Task: estimate the r2SCAN result for the Ca₅Bi₂Mg₂TeI₆ (0001) surface in P3m1.
Answer: surface formation energy 0.0 J m-2

Task: estimate the r2SCAN result for the Sc₂HfTaOs₄ (02-21) surface in R-3m.
Answer: surface formation energy 3.0 J m-2

Q: What does r2SCAN+rVV10 give for the (011) surface of Rb7Ce3GdMnS12 in C2 (remark: may be polar)?
A: The surface formation energy is 0.5 J m-2.

Task: estimate the r2SCAN result for the β-WB (111) surface in Cmcm.
Answer: surface formation energy 2.3 J m-2

Q: What does r2SCAN+rVV10 give for the LiVO₃·H₂O (100) surface in P2₁/m?
A: The surface formation energy is 0.4 J m-2.

Q: What does r2SCAN give for the NbPtAl (101) surface in Cmcm?
A: The surface formation energy is 2.2 J m-2.

Q: What does r2SCAN+rVV10 give for the BiTi₆S₁₃Br (0001) surface in R3?
A: The surface formation energy is 0.1 J m-2.

Task: estimate the r2SCAN result for the Na₂As₇Te₁₂ (132) surface in C2/m (remark: perhaps lowered by a distortion).
Answer: surface formation energy 0.1 J m-2

Q: What does r2SCAN give for the CaMgGe₃ (211) surface in Pm-3n?
A: The surface formation energy is 0.4 J m-2.

Task: estimate the r2SCAN result for the (100) surface of Tb6InSi2 in Immm.
Answer: surface formation energy 1.2 J m-2

Task: estimate the r2SCAN+rVV10 result for the TaW₃ (331) surface in Fm-3m.
Answer: surface formation energy 4.0 J m-2

Q: What does r2SCAN give for the (010) surface of BOF in Pca21?
A: The surface formation energy is 0.0 J m-2.

Task: estimate the r2SCAN result for the Hf₆Ti₃C₂N₆ (2-1-12) surface in P-31m.
Answer: surface formation energy 1.7 J m-2

Task: estimate the r2SCAN+rVV10 result for the BiAsSe (100) surface in Pnma.
Answer: surface formation energy 0.4 J m-2

Q: What does r2SCAN give for the SiC (01-12) surface in R-3m?
A: The surface formation energy is 3.1 J m-2.
Experiment gives SiC (hexagonal, P63mc) a mean surface energy of 3 J/m².

Task: estimate the r2SCAN+rVV10 result for the GdBi₇In₈S₂₄ (100) surface in Cm.
Answer: surface formation energy 0.4 J m-2

Q: What does r2SCAN give for the NiPt₆Al₂ (001) surface in Fmmm?
A: The surface formation energy is 2.1 J m-2.

Q: What does PBEsol give for the CuBe₄AlO₆ (11-22) surface in P6₃/mmc?
A: The surface formation energy is 1.8 J m-2.

Task: estimate the r2SCAN result for the (10-10) surface of Re3Ir in P63/mmc.
Answer: surface formation energy 3.0 J m-2

Q: What does r2SCAN give for the TaMo₅HTe₈ (101) surface in P-1?
A: The surface formation energy is 0.4 J m-2.

Task: estimate the r2SCAN+rVV10 result for the Mg₂Sc₂O₅ (0001) surface in R-3m.
Answer: surface formation energy 0.2 J m-2

Task: estimate the r2SCAN result for the AgMg₈Cd₇Te₁₆ (120) surface in Pm.
Answer: surface formation energy 0.3 J m-2

Task: estimate the r2SCAN result for the (100) surface of MgWO4 in P-1.
Answer: surface formation energy 0.4 J m-2

Q: What does r2SCAN give for the (110) surface of NaAlSi2C3 in P42/mmc?
A: The surface formation energy is 1.1 J m-2.

Task: estimate the r2SCAN+rVV10 result for the Tl₂InGaTe₄ (310) surface in I-42m.
Answer: surface formation energy 0.4 J m-2

Task: estimate the r2SCAN+rVV10 result for the Cd₅SeS₄ (11-23) surface in R3m.
Answer: surface formation energy 0.7 J m-2

Q: What does r2SCAN give for the BiInO₄ (102) surface in P2/c?
A: The surface formation energy is 1.0 J m-2.

Task: estimate the r2SCAN+rVV10 result for the Ca₄(CN₂)N₂ (101) surface in Pnma (remark: may be polar).
Answer: surface formation energy 1.0 J m-2

Task: estimate the r2SCAN+U result for the Cu₃Ti₂Ta₂O₁₂ (211) surface in Pn-3 (remark: may be polar).
Answer: surface formation energy 1.5 J m-2

Task: estimate the r2SCAN result for the Ca₄NiO₆ (10-11) surface in R-3c (no spin).
Answer: surface formation energy 1.7 J m-2

Q: What does r2SCAN+rVV10 give for the (010) surface of Na2CdTiSe4 in Pc?
A: The surface formation energy is 0.3 J m-2.

Q: What does r2SCAN give for the CsAlSe₂ (001) surface in C2/c?
A: The surface formation energy is 0.2 J m-2.